## clean monoclinic HfO₂(-111) surface, C atom (bonded to 3 H and Si; one of 3 alike) of intact adsorbed SiHMe3, adsorbate coverage of 0.76 per nm²
PBEsol ΔSCF on r2SCAN+rVV10 geometries results
remark: its lab check passed, but had no case like this
core-level C 1s binding energy (from the vacuum level of the adsorbate-free surface, calibrated to one measured line): 289.76 eV